| compound | system | theory | remark | result |
|---|---|---|---|---|
| cleavage of CO$_{2}$* into CO* and O* on Ir(211) with 7.3 CO per nm² preadsorbed | 1.09 nm² cell | rev-vdW-DF2 | not checked against measurements; the layer rearranges into a lower form than its reference; the layer rearranges into a higher form than its reference, and a lower one may exist; the layer has a lower arrangement that the search missed | surface reaction energy ΔE, each adsorbate in its own cell -0.68 eV |
| loss of CH$_{3}$ from adsorbed Al(acac)(CH$_{3}$), giving Al(acac)* and CH$_{3}$*, on Ru(10-11) | acac: acetylacetonate | r²SCAN+rVV10//rev-vdW-DF2 | this method puts whole depositions too far uphill | surface reaction energy ΔE, each adsorbate in its own cell -0.11 eV |
| amorphous HfAl2O5 | reaction Hf-O + NH3 → Hf-NH2 + H-O of one molecule with one Hf-O bond, at one 3.89 Å bond picked for a low transition state, with the attacked Hf bonded to 6 O, and the leaving O to 1 Al and 2 Hf at angles of 64°, 67° and 134° to the bond | rev-vdW-DF2 on r²SCAN+rVV10 geometries | the same calculation in r2SCAN+rVV10 missed its lab check on reaction energies; a learned potential made the glass; other bonds change too; the search is unsure in glasses with a metal; the attacked bond doesn't fully break; counted from a lower form of the glass | energy of the product minus that of the free molecule plus the empty glass -0.26 eV |
| reaction I2* → 2 I* on Si-terminated MnP-type RhSi(011) (axes b < a < c) precovered with 8.8 Cl per nm² | 1.58 nm² cell | rev-vdW-DF2 | not checked against measurements | surface reaction energy ΔE, each adsorbate in its own cell -1.29 eV |
| reaction SiIN(CH$_{3}$)$_{2}$* → N(CH$_{3}$)$_{2}$* + SiI* on Si/Ti-terminated C54-TiSi$_{2}$(131) (axes a < b < c) | - | rev-vdW-DF2 | not checked against measurements; a bond is so stretched that an adsorbate may be little more than its pieces | surface reaction energy ΔE, each adsorbate in its own cell 0.21 eV |
| H atom transfer from adsorbed CHCHNH$_{2}$ to the Al-terminated Ni$_{2}$Al$_{3}$(10-11) surface, leaving CHCHNH* | - | optB88-vdW//rev-vdW-DF2 | not checked against measurements | surface reaction energy ΔE, each adsorbate in its own cell -0.72 eV |
| elementary step PF$_{2}$* + * → PF* + F* on Rh(100) | - | optB88-vdW//rev-vdW-DF2 | not checked against measurements | surface reaction energy ΔE, each adsorbate in its own cell -0.61 eV |
| Si$_{0.5}$Ge$_{0.5}$(100) 2×1 with a single H bonded to each dimer atom | etch step F2(g) → 2 F (together on its neighbour Si), with the surface's Ge-Si and Si-H parted, and Ge-H formed (the first reaction of F2 near the Ge-Si dimer bond of (*Si)2(*SiH)GeH), at a site where one Ge atom starts bonded to H at 1.54, Si at 2.40, Si at 2.41, Si at 2.44 Å, 1.22 nm² cell | RPBE//r²SCAN+rVV10 | not checked against measurements; one random arrangement of the alloy; other bonds change too | reaction energy from the separated reactants to the product -6.62 eV |